Simulation summary

r2SCAN + SOC run on C6H3B3F9K3 [P-1] finished: r2SCAN E_g w/ SOC = 4.98 eV
r2SCAN + SOC run on LiHg2AlS4 [I-4] finished: r2SCAN E_g w/ SOC = 1.85 eV
r2SCAN + SOC run on Rb4PbP2Se8 [Ibam] finished: r2SCAN E_g w/ SOC = 1.84 eV [experimental value: Rb4PbP2Se8 (orthorhombic): band gap 2.22 eV]
r2SCAN + SOC run on Sr4GeBr4 [C2/m] finished: r2SCAN E_g w/ SOC = 0.60 eV